triclinic Mn3Pr4GeO12 (P-1) was studied in r²SCAN+U, where its atomic volume equals 12.2 Å³ per atom.
monoclinic FeOF (iron oxyfluoride) (P21/c) was studied in HSE, where its atomic volume equals 12.2 Å³ per atom.